Simulation summary

| Formula | Space group | Method | Enthalpy of formation [eV atom⁻¹] |
|---|---|---|---|
| Ti3Nb4C | C2/m, #12 | r2SCAN+rVV10 | -0.22 |